{"formula": "ZrNiCuAl", "sg": "No. 164", "case": "substitutional mercury impurity at the aluminum site (next to 6 Ni), 1/8 substitution", "xc": "rMS-RPBEl", "remark": "doubtful: it includes the strain energy of another functional's geometry", "ΔE_sub [eV]": 1.53}
{"formula": "B3Si", "sg": "Imma", "case": "Cl substituting for B (site 2 of 4), 1 in 48", "xc": "DFT (r2SCAN)", "ΔE_sub [eV]": 6.02}
{"formula": "MgPbSnS3", "sg": "No. 156", "case": "substitutional silver impurity at the tin site (site 1 of 2), 1/8 substitution", "xc": "DFT (PBEsol)", "ΔE_sub [eV]": 0.69}
{"formula": "LaZnSn", "sg": "No. 194", "case": "substitutional zirconium impurity at the lanthanum site (site 1 of 2), 1/12 substitution", "xc": "hybrid DFT (HSE06)", "ΔE_sub [eV]": 2.18}
{"formula": "Ti2NbIn", "sg": "No. 225", "case": "substitutional zirconium impurity at the titanium site, 1/16 substitution", "xc": "rMS-RPBEl", "remark": "doubtful: it includes the strain energy of another functional's geometry", "ΔE_sub [eV]": 0.23}
{"formula": "Nb5C4N", "sg": "No. 166", "case": "substitutional selenium impurity at the nitrogen site, 1/4 substitution", "xc": "hybrid DFT (HSE06)", "remark": "doubtful", "ΔE_sub [eV]": 2.80}
{"formula": "Ra2ScPtO6", "sg": "No. 225", "case": "substitutional chlorine impurity at the oxygen site, 1/24 substitution", "xc": "r2SCAN+rVV10", "ΔE_sub [eV]": 1.28}
{"formula": "TiS2", "sg": "I41/amd", "case": "I substituting for S, 1 in 16", "xc": "DFT (PBEsol)", "ΔE_sub [eV]": 0.12}
{"formula": "InGaPSb", "sg": "No. 115", "case": "substitutional arsenic impurity at the antimony site (next to 4 Ga), 1/8 substitution", "xc": "DFT (r2SCAN)", "ΔE_sub [eV]": -0.46}
{"formula": "Ga3AlPAs3", "sg": "Pmm2", "case": "Si substituting for Al, 1 in 4", "xc": "WC", "remark": "doubtful: it includes the strain energy of another functional's geometry", "ΔE_sub [eV]": 1.74}
{"formula": "Cr3Si-type trimolybdenum silicide", "case": "substitutional copper impurity at the molybdenum site, 1/24 substitution", "xc": "DFT (PBEsol)", "ΔE_sub [eV]": 1.88}
{"formula": "La2Se3", "sg": "P21/m", "case": "Te substituting for Se (4-fold site), 1 in 24", "xc": "DFT-LDA", "remark": "doubtful: it includes the strain energy of another functional's geometry", "ΔE_sub [eV]": 0.87}
{"formula": "Y3Sc4N7", "sg": "No. 166", "case": "substitutional titanium impurity at the yttrium site (site 1 of 2), 1/9 substitution", "xc": "DFT (r2SCAN)", "ΔE_sub [eV]": 0.15}
{"formula": "KNaRu2O6", "sg": "No. 15", "case": "substitutional strontium impurity at the potassium site, 1/4 substitution", "xc": "PET-OMat-S (machine-learned potential)", "remark": "not the ground state", "ΔE_sub [eV]": -2.27}
{"formula": "TiSnPt2S8", "sg": "No. 10", "case": "substitutional rhodium impurity at the platinum site (site 1 of 2), 1/4 substitution", "xc": "DFT-LDA", "remark": "doubtful: it includes the strain energy of another functional's geometry", "ΔE_sub [eV]": 0.18}
{"formula": "FeCo3Ga4", "sg": "P4/mmm", "case": "Si substituting for Ga (next to 4 Co and 4 Fe), 1 in 16", "xc": "DFT (PBEsol)", "ΔE_sub [eV]": -0.82}
{"formula": "beta-zinc tetraborate", "case": "substitutional aluminum impurity at the boron site (site 1 of 2), 1/16 substitution", "xc": "MACE-MPA-0 (machine-learned potential)", "ΔE_sub [eV]": -0.93}
{"formula": "AgP2BiS6", "sg": "No. 2", "case": "substitutional chlorine impurity at the sulfur site (site 2 of 6), 1/24 substitution", "xc": "TM", "remark": "doubtful: it includes the strain energy of another functional's geometry", "ΔE_sub [eV]": 0.71}
{"formula": "MgCdZn2S4", "sg": "No. 121", "case": "substitutional chlorine impurity at the sulfur site, 1/20 substitution", "xc": "mBEEF", "remark": "doubtful: it includes the strain energy of another functional's geometry", "ΔE_sub [eV]": 1.48}
{"formula": "Cd2GeAs4", "sg": "No. 62", "case": "substitutional lithium impurity at the cadmium site, 1/8 substitution", "xc": "hybrid DFT (HSE06)", "remark": "doubtful: it includes the strain energy of another functional's geometry", "ΔE_sub [eV]": -0.27}
{"formula": "La2NiAl4Ge2", "sg": "I4/mmm", "case": "Y substituting for La, 1 in 8", "xc": "DFT (PBEsol)", "remark": "doubtful: it relaxed to a cell whose proportions differ from the given one's by over 8%", "ΔE_sub [eV]": -0.10}
{"formula": "chalcopyrite zinc tin arsenide", "case": "substitutional vanadium impurity at the zinc site, 1/8 substitution", "xc": "hybrid DFT (HSE06)", "remark": "doubtful: it includes the strain energy of another functional's geometry", "ΔE_sub [eV]": 0.46}
{"formula": "YRu4P12", "sg": "No. 204", "case": "substitutional sulfur impurity at the phosphorus site, 1/24 substitution", "xc": "DFT (PBEsol)", "ΔE_sub [eV]": -0.26}
{"formula": "VMo2S4", "sg": "P-1", "case": "W substituting for Mo, 1 in 8", "xc": "MACE-MPA-0 (machine-learned potential)", "ΔE_sub [eV]": 0.43}